Calculated properties

A Zn atom (bonded to 4 O; 1.94 Å from the defect) at an O vacancy (charge +2; the missing O was bonded to 2 In and 2 Zn; nearest metals Zn at 1.9 Å, Zn at 2.3 Å, In at 2.3 Å, In at 3.0 Å and Zn at 3.3 Å) in a-InGaZnO4 at a low density of 4.75 g/cm³ was studied in LAK on r2SCAN geometries (remark: such values missed their lab check; a learned potential made the glass; the structure isn't a minimum in HSE06; includes a lasting rearrangement of the glass), where its quadrupole coupling C_Q of ⁶⁷Zn equals 22.9 MHz.